DFT results

DFT-HSE06 run on N vacancy with added O near the HfO₂/GaN(0001) interface, Ga-face GaN(0001)/HfO₂, interface no. 1, 1.5 Å on the GaN side (remark: one site in one model; the defect moves or rebonds away from this site; includes a wider rearrangement of the stack; its depth differs with its charge; not checked against measurements) finished: O removal energy referenced to the free atom at E_F = E_v + E_g of GaN (positive if bound) = 6.17 eV
HISS run on ordinary Si-Si bond with one extra O, near the interface of Si₄O₅N₂ with Si(001), 0.1 Å from interface 2 on the amorphous Si₄O₅N₂ side (remark: one site in one model; a lower state of another sort isn't counted; the defect moves or rebonds away from this site; not checked against measurements) finished: oxygen binding energy (positive when bound, relative to the free atom) for a charge-conserving reaction at q = 0 = 6.16 eV, BE relative to gas-phase atomic O (E_F − E_V = 0 in Si, positive = favorable binding) = 6.16 eV, energy gained on binding a free oxygen atom when the Fermi level lies at silicon mid-gap = 6.16 eV, O detachment energy to a free atom (electron chemical potential at the Si conduction band bottom, positive if bound) = 6.16 eV
DFT-r2SCAN run on Si dangling bond (backed by three O) with added O near the interface of SiO2 on Si0.75Ge0.25(001) strained to Si, 3.6 Å from interface 2 on the amorphous SiO₂ side (remark: one site in one model; a lower electronic state wasn't relaxed; the site was built around H, so may be tight; a lower structure may be missing; the passivant also bonds to other atoms; not checked against measurements) finished: oxygen binding energy (positive when bound, relative to the free atom) for a charge-conserving reaction at q = -1 = 7.21 eV
HISS run on O-containing N vacancy near the interface of a SiO₂ layer on Si₃N₄, 1.8 Å from interface 1 on the amorphous Si₃N₄ side (remark: one site in one model; the defect moves or rebonds away from this site; not checked against measurements) finished: oxygen binding energy (positive when bound, relative to the free atom) for a charge-conserving reaction at q = +1 = 7.88 eV, oxygen binding energy (positive when bound, relative to the free atom) for a charge-conserving reaction at q = 0 = 7.70 eV, energy released on binding a free O atom, with the Fermi level at the valence-band maximum of amorphous Si₃N₄ = 7.88 eV, E_bind of O (isolated-atom reference, positive = stable against loss of the atom), E_F at mid-gap of amorphous Si₃N₄ = 7.88 eV